DFT results

Q: What does rev-vdW-DF2 give for a 2D sheet of Nb₂Te [P4/nmm] (2-layer)?
A: The work function φ is 4.00 eV.

Q: What does DFT-LDA give for KPbBi(10-10) [P6₃mc] (slab thickness = 12.0 Å)?
A: The work function φ is 3.55 eV.

Q: What does HSE06 hybrid DFT give for Ru₃Al₂B₂(100) [Cmmm] (slab thickness = 4.5 Å)?
A: The work function φ is 4.49 eV.

Task: estimate the DFT-LDA result for Zr₃C₂(11-20) [R-3m] (slab thickness = 5.0 Å).
Answer: work function φ 2.96 eV